First-principles data

[B(C6H5O7)(OH)]⁻ anion in water, tetrahedral, singlet, ligand bound by 1 alcohol O and 2 carboxyl O, protonated at carboxyl O; ligand, in any protonation state: citrate by B3LYP-D4/C-PCM with no outer waters → bond length from B to the ligand's alcohol O 1.470 Å, shortest bond length from B to the ligand's carboxyl O 1.503 Å, longest bond length from B to the ligand's carboxyl O 1.543 Å, bond length from B to hydroxide 1.400 Å